crystal  functional  Ti-C bond length within the adsorbate [Å]  C-H bond length within the adsorbate [Å]  Ti-Cl bond length within the adsorbate [Å]
Ti(CH3)Cl3/TiSi2(021) adsorption system (C49 phase, Si outermost layer, axes ordered a < c < b)  rev-vdW-DF2  2.05  1.10  2.20